First-principles data

[GGA-PBEsol] Mg2SrAs2 (#164): band gap temperature coefficient near 300 K at fixed lattice = -0.224 meV/K, PBEsol high-frequency dielectric constant = 9.4, static dielectric constant (PBEsol) = 16.3, PBEsol mean polar optical phonon energy = 27 meV